{"compound": "C14H16Cl2N2O6", "space_group": "#2", "system": "+2.4% (100) biaxial strain", "method": "rVV10", "energy relative to the unstrained cell [meV/atom]": 0.703, "mean in-plane stress, positive in tension [GPa]": 0.491}
{"compound": "H5NCl2", "space_group": "Imm2", "system": "+5.4% shear strain between [010] and [001]", "method": "rev-vdW-DF2", "energy relative to the unstrained cell [meV/atom]": 0.339, "shear stress [GPa]": 0.142}
{"compound": "MnFe5Pd2", "space_group": "#47", "system": "(001) in-plane biaxial strain of +2%, no out-of-plane cell relaxation", "method": "SevenNet-0 (machine-learned potential)", "remark": "doubtful: it relaxed to a cell whose proportions differ from the given one's by over 8%", "energy relative to the unstrained cell [meV/atom]": 10.14, "mean in-plane stress, positive in tension [GPa]": 5.895}
{"compound": "BaPbSn2O6", "space_group": "#25", "system": "-1.5% (010) biaxial strain", "method": "r2SCAN", "energy relative to the unstrained cell [meV/atom]": 7.190, "mean in-plane stress, positive in tension [GPa]": -5.192}
{"compound": "Ba4SnGeBi4", "space_group": "Cm", "system": "+1.2% biaxial strain in the (010) plane", "method": "PBEsol", "energy relative to the unstrained cell [meV/atom]": 1.597, "mean in-plane stress, positive in tension [GPa]": 0.625}
{"compound": "Bi4Se3Te3", "space_group": "#160", "system": "+2.4% axial strain in the [11-20] direction", "method": "BEEF-vdW", "energy relative to the unstrained cell [meV/atom]": 2.986, "uniaxial stress, positive in tension [GPa]": 1.160}
{"compound": "Cr4Mo3", "space_group": "#12", "system": "+0.75% (001) biaxial strain", "method": "PET-OMat-S (machine-learned potential)", "energy relative to the unstrained cell [meV/atom]": 1.879, "mean in-plane stress, positive in tension [GPa]": 2.963}
{"compound": "Sc4SnSe3", "space_group": "Cmmm", "system": "-1.5% biaxial strain in the (010) plane", "method": "CHGNet 0.3.0 (machine-learned potential)", "energy relative to the unstrained cell [meV/atom]": 4.193, "mean in-plane stress, positive in tension [GPa]": -2.170}
{"compound": "Sc8Te3Se9", "space_group": "#5", "system": "+3% (010) biaxial strain", "method": "PBEsol", "energy relative to the unstrained cell [meV/atom]": 12.34, "mean in-plane stress, positive in tension [GPa]": 2.730}
{"compound": "K2NiH4", "space_group": "#139", "system": "+2.25% [001]/[100] shear strain", "method": "PBEsol", "energy relative to the unstrained cell [meV/atom]": 0.210, "shear stress [GPa]": 0.179}
{"compound": "Mn5Si3", "space_group": "#193", "system": "(0001) in-plane biaxial strain of +1%, no out-of-plane cell relaxation", "method": "PBEsol", "energy relative to the unstrained cell [meV/atom]": 3.807, "mean in-plane stress, positive in tension [GPa]": 5.913}
{"compound": "In5C3N", "space_group": "#186", "system": "(10-10) in-plane biaxial strain of +1.5%, no out-of-plane cell relaxation", "method": "PET-OMAD-S (machine-learned potential)", "energy relative to the unstrained cell [meV/atom]": 5.233, "mean in-plane stress, positive in tension [GPa]": 3.226}